MgWN2 in P63/mmc; HSE06; electron band mass: 0.42 m_0
SiBr4 in I-43m, 1 GPa; LDA; electron band mass: 1.04 m_0
Li2SiSO6 in R3; r2SCAN; electron band mass: 0.99 m_0
PbZn5Se2Te4 in P3m1, in the HgZn5Se2Te4 lattice; PBEsol; electron band mass: 0.59 m_0
CaNiO2 in P4/mmm; LDA+U; electron band mass: 1.09 m_0
Li2GeTe3 in Cm, Cm-ordered; AK13; electron band mass: 0.27 m_0
ordered MgSe0.5Te0.5 in Cm, Cm-ordered; AK13; electron band mass: 0.38 m_0
C18H16O4S2 in P21/c, 4 GPa; LDA (remark: doubtful); electron band mass: 4.72 m_0
C16H14IN3S2 in P1, 3 GPa; r2SCAN+D3(BJ); electron band mass: 2.82 m_0
K3TaSeTe3 in R3m, +0.5% uniaxial strain along [0001]; r2SCAN; electron band mass: 0.99 m_0
KNiO6I in P312, +2.4% [0001] uniaxial strain, lateral dimensions fixed; PBEsol (remark: doubtful); electron band mass: 3.74 m_0
C7H4NiO2S7 in C2/c, 4 GPa; r2SCAN; electron band mass: 2.25 m_0
Sr2Sc2O5 in P4/mmm, -2% axial strain in the [100] direction; r2SCAN; electron band mass: 0.75 m_0
Ba2TiSnO6 in P4/mmm, +5.4% shear, axes [001] and [110]; WC; electron band mass: 0.39 m_0
C6H12N2Te4 in P-1; r2SCAN+D3(BJ) (remark: doubtful); electron band mass: 1.48 m_0
Mg2CdSn3O6 in Cm; r2SCAN+D3(BJ); electron band mass: 0.29 m_0